Simulation summary

Compound; Symmetry; Case; Method; Remark; Result
gas-phase reaction SiF3(OEt) → SiHF3 + MeCHO; -; -; CCSD(T)//PBE0-D3(BJ); not checked against measurements; enthalpy of activation at 298 K (one step) 318.1 kJ mol⁻¹
gaseous Nb(NtBu)Br; -; name: bromo(tert-butylimido)niobium; ωB97M-V without VV10//ωB97X-D3(BJ); -; permanent electric dipole moment 3.20 D
amorphous In-Ga-Zn oxide (In:Ga:Zn = 1:3:2); -; "O atom (bonded to 1 In, 1 Ga and 1 Zn; 2.52 Å from the defect) at an O vacancy holding one H (charge -1; as H on metal; the missing O was bonded to 1 In, 1 Ga and 2 Zn; nearest metals Ga at 1.5 Å, Zn at 1.9 Å, Zn at 2.6 Å, In at 2.7 Å and Ga at 3.6 Å)"; LAK on r²SCAN geometries; "such values missed their lab check; a learned potential made the glass; it may ionize in a larger cell; metals trap two of the electrons, and in HSE06 such forms are almost never as stable as charge +1"; ¹⁷O C_Q 5.20 MHz
single manganese adatom on suspended monolayer MoTe2 (1H polytype) without defects; -; in its adsorbed configuration; r²SCAN+rVV10; -; "Bader charge of Mn 0.60 e; Hirshfeld spin moment of Mn 5.33 μB; N↑ − N↓ 5 μB; r_min(Mn–Te) 2.81 angstrom"
F adatom on freestanding monolayer buckled arsenene; -; -; r²SCAN+rVV10; -; stable charge state at midgap Fermi level 0.00 e
gas-phase reaction AsH2(NHMe) → AsH + MeNH2; -; -; PBE0-D3(BJ); not checked against measurements; "reaction enthalpy ΔHr at T = 298 K 125.7 kJ mol⁻¹; reaction entropy at 298 K and 1 bar 144 J/(mol K)"
Sc_Al + V_N complex at the (21-30)-plane 180° domain wall in wurtzite AlN; -; IDB* domain wall, kink-to-kink distance 2½ cells, step carried by the kinks already present, charge +1, two-site defect at (0.333, 0.667, 0) and (0.333, 0.667, -0.5) of the nonpolar parent unit cell, planar defect density of 1 per 82 Å² of wall; r²SCAN+rVV10; "not checked against measurements; uncorrected for its images' field, which can attract the wall"; "defect–domain-wall binding energy (positive = attractive) 0.254 eV; magnitude of the defect energy difference between the two domains 0.219 eV"
w-AlN; -; substitutional germanium on the nitrogen site (Ge(N)), total magnetization (μB): 3 for q = +2, 2 for q = +1; DD-r²SCAN; such values missed their lab check; "0 K emission peak width (FWHM) for capture of a CBM electron by the +2 charge state 0.51 eV; emission bandwidth at 0 K for hole capture by a center of charge +1 0.49 eV"
Cu; Fm-3m, cubic; unsupported (100) film with a thickness of 0.72 nm, made, thickness: 4 atomic layers, top-side adsorbate: ordered Cl at 7.8 atoms/nm², temperature: 300 K, transport direction: [001]; RPBE on rescaled r²SCAN geometries; not checked against measurements; "width-normalized ballistic conductance at ΔEF = -0.2 eV 6.87 G₀/nm; width-normalized ballistic conductance at ΔEF = -0.1 eV 6.97 G₀/nm; width-normalized ballistic conductance at ΔEF = +0.1 eV 5.57 G₀/nm; width-normalized ballistic conductance at ΔEF = +0.2 eV 5.50 G₀/nm"
gas-phase abstraction pathway from Pt(CH3)2(CO)2 + H to Pt(CH2)(CH3)(CO)2 + H2; -; -; r²SCAN-D4//ωB97X-D3(BJ); the same calculation in ωB97M-V missed its lab check on activation energies; ΔH‡ (298 K, doublet path, vs. separated reactants) -0.9 kJ mol⁻¹
a-In–Ga–Zn–O with cation ratio In:Ga:Zn = 1:3:6; -; "Zn atom (bonded to 3 O; 3.81 Å from the defect) at an O vacancy (charge 0; the missing O was bonded to 2 Ga and 1 Zn; nearest metals Ga at 1.3 Å, Ga at 1.7 Å, Zn at 2.3 Å, Ga at 3.1 Å and Zn at 3.1 Å)"; HSE06 on r²SCAN geometries; "such values missed their lab check; a learned potential made the glass"; C_Q(⁶⁷Zn) 56.4 MHz
*C2H5 + *O → *CH3CH + *OH on Rh(211); -; -; rev-vdW-DF2; this method missed its lab check; activation barrier from reactants adsorbed at infinite separation 1.15 eV
one Al atom on free-standing graphene with a six-atom hole (one ring) whose 6 rim atoms each carry one F; -; -; rev-vdW-DF2 on r²SCAN+rVV10 geometries; "the same calculation in r2SCAN+rVV10 missed its lab check; a lower state that displaces an atom of the sheet isn't counted"; "binding energy at the most stable site, relative to the free atom (positive = bound) 1.07 eV; energy at the most stable site relative to an adatom on the pristine sheet 0.08 eV"
monoclinic HfO2(001) film on an amorphous SiO2 substrate; -; "O atom (bonded to 1 Si at 1.64 Å and 2 Hf at 2.00 to 2.35 Å; 3.4 Å from the defect's centre; at the interface) at an O vacancy (charge 0; 0.2 Å into the monoclinic HfO2 from the interface) in a stack"; HSE; one small model of the interface; IAO-derived net atomic charge q(O) in the ground state -0.85 e
aqueous reaction Zr(OH)3-OSi(OH)3 + H3PO4 (Zr–O cleavage, Zr silicate cluster model); -; extra explicit waters: 3, etchant: 1 M, path: new group binds to the metal first; ωB97M-V/SMD//B3LYP-D4; "this method missed its lab check; the metal has fewer neighbors than in many solids, so may react far more easily than its film; the metal may hold too few waters; ωB97M-V's barriers on metals are below measured ones; forms with a further bridge, which can be much lower, were left out"; "gas-phase electronic contribution to the activation free energy at 25 °C -58.8 kJ mol⁻¹; continuum solvation correction ΔΔG_solv to the free-energy barrier at 25 °C 109.2 kJ mol⁻¹; ΔZPVE term in ΔG‡ (25 °C) -2.7 kJ mol⁻¹; ΔH‡_thermal (25 °C, excl. ZPE) -3.3 kJ mol⁻¹; entropic barrier −TΔS‡ at 25 °C 6.5 kJ mol⁻¹"
clean TiN (100) facet; -; "tricarbonyl(2,3-dimethylbutadiene)ruthenium adsorbed on a full inhibitor layer of trimethoxy(propyl)silane (bound by Si(nPr)(OMe)3 → SiC5H13O2* + CH3O*; 1.7 per nm²), less one molecule per cell,, 10 Pa gas pressure, 1.78 nm² cell"; transition-state theory on optB88-vdW//r²SCAN+rVV10; "not checked against measurements; with estimated vibrations"; log10 of the fractional coverage of physisorbed or chemisorbed intact molecules in equilibrium with the gas at 250 °C, not counting reactions -1.0
isolated Ge⁰–Bi⁰ atom pair; -; lowest-energy electronic solution found, vs. two non-interacting atoms; scalar-relativistic r²SCAN; "not checked against measurements; lacks spin-orbit coupling, which matters here"; "energy relative to the separated atoms at R = 1.1 Å 141.3 eV; energy relative to the separated atoms at R = 1.2 Å 89.96 eV; energy relative to the separated atoms at R = 1.3 Å 57.76 eV; energy relative to the separated atoms at R = 1.4 Å 37.09 eV; energy relative to the separated atoms at R = 1.5 Å 23.51 eV; energy relative to the separated atoms at R = 1.6 Å 14.47 eV"
P in place of one Si atom 2.5 Å below the Si-terminated tetragonal WSi2(112) surface; -; -; rev-vdW-DF2; -; "height of P relative to the top atomic plane of the clean surface -2.52 angstrom; displacement Δr of P from its nominal lattice site 0.03 angstrom; nearest-neighbor P–W distance 2.55 angstrom; nearest-neighbor P–Si distance 2.60 angstrom; Bader charge on P -0.69 e; maximum atomic displacement d_max in the host 0.10 angstrom"
gas-phase dissociative electron attachment e⁻ + SnMe3(tBu) → SnMe2(tBu) + CH3⁻; -; -; r²SCAN-D4//ωB97X-D3(BJ); not checked against measurements; thermodynamic energy threshold E_thr at 0 K 2.79 eV
MoCl2; Cmce; -; rev-vdW-DF2; -; "shortest chlorine-molybdenum distance 2.383 angstrom; closest Mo–Mo separation 2.603 angstrom"
β-Si3N4(0001) with mixed OH/NH termination (6.0 and 6.0 groups per nm², respectively); -; dicarbonyl(cyclopentadienyl)(ethyl)ruthenium adsorbed, 10 Pa gas pressure, 1.50 nm² cell; transition-state theory on HSE06-D3(BJ)//r²SCAN+rVV10; "not checked against measurements; the slab has a lower form"; log10 of the fractional coverage of physisorbed or chemisorbed intact molecules in equilibrium with the gas at 250 °C, not counting reactions -7.6
adsorbate-free Mo (110) facet; -; Ru atom (bonded to 7 C, and to 4 Mo of the surface) of intact adsorbed (2,4-dimethylpentadienyl)(ethylcyclopentadienyl)ruthenium, at a coverage of 0.89/nm²; r²SCAN+rVV10; partly dissociated, with a bond stretched by over 18%; "shortest Ru–C bond 2.16 angstrom; max. Ru-C bond distance 2.50 angstrom; length of the shortest bond from ruthenium to surface molybdenum 2.62 angstrom; d_max(Ru–Mo) to the surface 3.17 angstrom; vertical offset Δz from the highest non-H atom of the pre-adsorption surface 2.2 angstrom"
short-circuited Pt(001)/BaTiO3(001)/Pt(001) capacitor with a tetragonal P4mm film; -; 9 cation planes thick, ending in TiO2, fcc Pt strained to fit the film, abrupt single-domain model, polarity named as it started; r²SCAN+rVV10; "not checked against measurements; the film is so thin that its interfaces distort its middle; the film lost most of its polarization as it relaxed; carriers spilled into the film in r2SCAN+rVV10, so barriers and fields reflect a pinned band edge, not the interface"; "zero-field out-of-plane polarisation of the structure at the centre of the film 1.9 μC cm⁻²; D (mid-film) 1.7 μC cm⁻²"
TaN; P-6m2, hexagonal; unsupported (0001) film with a thickness of 0.72 nm, made, 5 atomic layers, Ta-terminated on both sides, ordered Cl adlayer of 6.7 atoms/nm² on the top surface, T = 300 K, transport along [11-20]; PBEsol on rescaled r²SCAN geometries; "not checked against measurements; a slightly lower magnetic state may exist; the adsorbed atoms are so close that they probably repel and overlap"; "width-normalized ballistic conductance 4.58 G₀/nm; ballistic conductance per unit area 0.494 ×10¹⁵ S/m²; per-area ballistic conductance ratio (G/A)/(G/A)_bulk 10.6; conductivity ratio σ/σ_bulk assuming equal, constant relaxation times 9.11"